Crystal & System & Theory & Remark & Result \\
\hline
reaction Al(N(CH3)2)(EtCp)* → Al(EtCp)* + N(CH3)2* on Al-terminated RuAl(100) & - & RPBE//rev-vdW-DF2 & this method puts whole depositions too far uphill & Δ$_{r}$E for separately adsorbed species 0.57 eV \\
dissociation of adsorbed Al(CH$_{3}$)$_{3}$F into adsorbed Al(CH$_{3}$)$_{3}$ and F on Ru(0001) & - & r²SCAN+rVV10//rev-vdW-DF2 & this method puts whole depositions too far uphill; a bond is so stretched that an adsorbate may be little more than its pieces; a pose with a barely broken bond is lower & Δ$_{r}$E for separately adsorbed species 1.40 eV \\
W(110) with 8.0 F/nm² on the terrace & etch step *WF4 + *F → WF5(g) (the W is an adatom, and takes F from the terrace), 1.13 nm² surface cell & rev-vdW-DF2//r²SCAN+rVV10 & not checked against measurements; the open-shell product is less sure & reaction energy to the separated products 3.77 eV; energy of the desorbed gaseous product relative to its adsorbed state 3.14 eV \\
surface reaction MoCl* + H* → Mo* + HCl* on the Si-terminated tetragonal MoSi$_{2}$(112) surface & - & RPBE//rev-vdW-DF2 & this method puts whole depositions too far uphill & Δ$_{r}$E for separately adsorbed species 2.35 eV \\
hydroxylated monoclinic ZrO2(-111), with 4.5 bridging OH per nm² & reaction [C4H10O3P]H* + MoO2Cl2 → [C4H10O3P]MoO2Cl* + HCl at a full inhibitor layer of butylphosphonic acid (bound by BuPO3H2 + OH* → PC4H10O3* + H2O; 4.5 per nm²), 1.33 nm² cell & optB88-vdW//r²SCAN+rVV10 & not checked against measurements; a chelated product may be lower; the reference layer relaxed to a lower form & energy change of reaction from isolated reactants to adsorbed products -0.39 eV \\
*HCOOH → *HCOO + *H on CH$_{3}$C*-precovered Rh(111), 4.0 CH$_{3}$C* nm⁻² & surface cell area 1.01 nm² & r²SCAN+rVV10//rev-vdW-DF2 & not checked against measurements; the slab's lower magnetic state isn't used & Δ$_{r}$E for separately adsorbed species -0.80 eV \\
MoO$_{2}$Cl$_{2}$* + Zn* → MoO$_{2}$Cl* + ZnCl* on Mo(110) & - & rev-vdW-DF2 & this method puts whole depositions too far uphill & Δ$_{r}$E for separately adsorbed species 0.26 eV \\
CHCHCHCHC* + O* → CCHCHCHC* + OH* on Ir(211) & - & r²SCAN+rVV10//rev-vdW-DF2 & not checked against measurements & Δ$_{r}$E for separately adsorbed species -0.02 eV \\
dissociation of adsorbed CH$_{2}$N into adsorbed CH$_{2}$ and N on Ni(111) & - & RPBE//rev-vdW-DF2 & not checked against measurements & Δ$_{r}$E for separately adsorbed species 0.43 eV \\
CoH(PF$_{3}$)* dissociation into CoH* and PF$_{3}$* on Co(0001) & - & RPBE//rev-vdW-DF2 & this method puts whole depositions too far uphill; a ligand is bound by another atom than usual & Δ$_{r}$E for separately adsorbed species -0.05 eV \\
the reaction Al(N(CH3)2)3* + TiF4* → Al(N(CH3)2)3F* + TiF3* on Al-terminated γ-TiAl(110) & - & rev-vdW-DF2 & this method puts whole depositions too far uphill & Δ$_{r}$E for separately adsorbed species 0.64 eV \\
elementary step Rh(CH$_{2}$CHCH$_{2}$)$_{2}$(CH$_{2}$CHCH)* → Rh(CH$_{2}$CHCH$_{2}$)$_{2}$* + CH$_{2}$CHCH* on Si-terminated RhSi(011) in the MnP structure (b < a < c setting) & - & optB88-vdW//rev-vdW-DF2 & this method puts whole depositions too far uphill & Δ$_{r}$E for separately adsorbed species -0.73 eV \\
WO$_{2}$(a) → WO(a) + O(a) on the Si-terminated (112) face of the tetragonal polymorph of WSi$_{2}$ & - & r²SCAN+rVV10//rev-vdW-DF2 & this method puts whole depositions too far uphill; the surface itself rearranges & Δ$_{r}$E for separately adsorbed species 0.24 eV \\
dissociation of cyclo[CCHCHCHCH]* into cyclo[CCCHCHCH]* and H* on the Al-terminated (001) slab of θ-CuAl$_{2}$ & - & optB88-vdW//rev-vdW-DF2 & not checked against measurements; the surface itself rearranges & Δ$_{r}$E for separately adsorbed species 0.19 eV \\
Si(110) with a single hydrogen atom chemisorbed on each first-layer silicon atom & etch step (*Si)SiF3 + HF(g) + HF(g) → *SiH + HF(g) + SiF4(g) (HF breaking the last Si-Si back bond, with a second HF as the proton's relay; once the site has reacted with 2 HF), 1.25 nm² surface cell & HSE06-D3(BJ)//r²SCAN+rVV10 with a CCSD(T) cluster correction & not checked against measurements; may include the relief of strain in an etched pit & ΔE$_{rxn}$ with reactants and products at infinite separation -2.66 eV; ΔE$_{rxn}$ from isolated reactants to adsorbed products (before desorption) -3.09 eV; total desorption energy of the two gaseous products 0.42 eV \\
fluorine-terminated m-HfO$_{2}$($\bar{1}$11) with a F surface density of 18.3 nm⁻² & ligand transfer F* + AlCl(CH3)2 → CH3* + AlFCl(CH3), which hands CH3 to a top Hf atom (originally bonded to 5 F and 3 O; already with 1 CH3 in place of as many F), 1.31 nm² surface cell & r²SCAN+rVV10 & not checked against measurements; a surface atom is also pulled from its site; the starting surface has a lower form; the surface is metastable, as it has a lower form & energy of reaction from the isolated reactants to the adsorbed products, without desorption -1.03 eV \\
Al(C$_{2}$H$_{5}$)$_{3}$Br* → Al(C$_{2}$H$_{5}$)$_{3}$* + Br* on Al/Sc-terminated Al$_{3}$Sc(111) & - & r²SCAN+rVV10//rev-vdW-DF2 & this method puts whole depositions too far uphill & Δ$_{r}$E for separately adsorbed species -0.49 eV \\
amorphous Al2O3 with 7.2 OH per nm² & reaction O-H* + WF6 → O-WF5* + HF at a full inhibitor layer of aniline (bound by aniline + OH* → C6H6N* + H2O; 4.5 per nm²), less one molecule per cell,, 1.11 nm² cell & HSE06-D3(BJ)//r²SCAN+rVV10 & not checked against measurements; one patch of a glass that a learned potential made; other bonds change too; the slab has a lower form & reaction energy between isolated reactants and isolated products 0.13 eV \\
CH$_{3}$CH$_{2}$C* decomposition to CH$_{3}$CHC* + H* on the Si termination of C49-TiSi$_{2}$(021) in the a < c < b cell setting & - & r²SCAN+rVV10//rev-vdW-DF2 & not checked against measurements & Δ$_{r}$E for separately adsorbed species 0.30 eV \\
reaction Mo((CH3)3CNH)((CH3)3CN)(NH)* + H* → Mo((CH3)3CN)(NH)* + (CH3)3CNH2* on Mo/N-terminated β-Mo2N(001) & - & optB88-vdW//rev-vdW-DF2 & this method puts whole depositions too far uphill; the program warned about an electronic state & Δ$_{r}$E for separately adsorbed species 0.21 eV \\
TiN(111) capped by 1 ML O in the next-layer N positions, with one in three O bearing H & reaction OH* + BuSH → SBu* + H2O (BuSH = butanethiol), 0.93 nm² supercell & optB88-vdW//r²SCAN+rVV10 & not checked against measurements & reaction energy between isolated reactants and isolated products 0.26 eV \\
hydrogenated amorphous silicon nitride (SiN:H) with 20% H (modelled as Si44N62H26) & reaction Si-H + H2S → Si-SH + H2 of one molecule with one Si-H bond, at one 1.47 Å bond picked for a low transition state, with the attacked Si bonded to 1 H and 3 N, and the leaving H to 1 Si & r²SCAN on r²SCAN+rVV10 geometries & the same calculation in r2SCAN+rVV10 missed its lab check on reaction energies; the glass is a bond-switching model & energy change on reaction (starting from the free gas and the empty glass, by-product lost to the gas phase, negative if energetically favoured) 0.35 eV \\
splitting of chemisorbed SiHCl$_{2}$ into adsorbed SiCl$_{2}$ and a hydrogen adatom on Si-terminated Mo$_{5}$Si$_{3}$(110) & - & RPBE//rev-vdW-DF2 & not checked against measurements & Δ$_{r}$E for separately adsorbed species -0.09 eV \\
SiI$_{3}$N(C(CH$_{3}$)(NCH$_{3}$))(CH$_{3}$)_ad → Me-amd_ad + SiI$_{3}$_ad at the (011) surface of IrSi (Si-terminated, axis convention b < a < c) & Me-amd: N,N'-dimethylacetamidinate & r²SCAN+rVV10//rev-vdW-DF2 & not checked against measurements; a lower, chelated state may have been missed & Δ$_{r}$E for separately adsorbed species -2.19 eV \\
model native oxide of Mo: a-MoO$_{3}$, 4.1 OH nm⁻² & reaction [C4H9O3P]H* + MoO2Cl2 → [C4H9O3P]MoO2Cl* + HCl at a full inhibitor layer of butylphosphonic acid (bound by BuPO3H2 + OH* → PC4H10O3* + H2O; 3.4 per nm²), less one molecule per cell,, 1.46 nm² supercell & HSE06-D3(BJ)//r²SCAN+rVV10 & not checked against measurements; one patch of a glass that a learned potential made; the reference layer relaxed to a lower form & energy change of reaction from isolated reactants to adsorbed products -0.71 eV \\
elementary step *NO → *N + *O on the Si-terminated (111) surface of CoSi$_{2}$ & - & RPBE//rev-vdW-DF2 & not checked against measurements; the surface itself rearranges & Δ$_{r}$E for separately adsorbed species -1.11 eV \\
the reaction Al(Me-amd)I* → AlI* + Me-amd* on Al/Ir-terminated IrAl(110) & Me-amd: N,N'-dimethylacetamidinate & RPBE//rev-vdW-DF2 & this method puts whole depositions too far uphill & Δ$_{r}$E for separately adsorbed species 0.64 eV \\
otherwise H-covered GaN(0001) & reaction Cl* + H* → HCl(g) (recombinative desorption) at two neighbouring top atoms (Ga-Cl and Ga-H), H on three top atoms in four, 1.05 nm² cell & ωB97M-V//r²SCAN+rVV10 & not checked against measurements & reaction energy to the separated products 3.85 eV \\
surface reaction CHOH_ads → CH_ads + OH_ads on TaSi$_{2}$(10$\bar{1}$2), Si termination & - & r²SCAN+rVV10//rev-vdW-DF2 & not checked against measurements; the surface itself rearranges & Δ$_{r}$E for separately adsorbed species -1.99 eV \\
reaction MoF6* + SiI3* → MoF5* + SiFI3* on the Si-terminated Mo3Si(110) surface & - & RPBE//rev-vdW-DF2 & this method puts whole depositions too far uphill & Δ$_{r}$E for separately adsorbed species -0.47 eV \\
methylated amorphous SiO$_{2}$ as a model for SiOCH, with 2.8 Si–CH$_{3}$ nm⁻² and 1.4 OH nm⁻² & reaction OH* + toluidine → C7H8N* + H2O (toluidine = p-toluidine), 1.45 nm² supercell & r²SCAN+rVV10 & not checked against measurements; one patch of a glass that a learned potential made; the slab may have a lower form & energy change of reaction from isolated reactants to adsorbed products -0.17 eV; reaction energy between isolated reactants and isolated products 0.18 eV; energy cost of desorbing the volatile by-product 0.35 eV \\
fragmentation Ta(NH)Br$_{4}$(a) → TaBr$_{4}$(a) + NH(a) on (10$\bar{1}$1)-oriented ε-TaN with nitrogen termination & - & r²SCAN+rVV10//rev-vdW-DF2 & this method puts whole depositions too far uphill & Δ$_{r}$E for separately adsorbed species -0.57 eV \\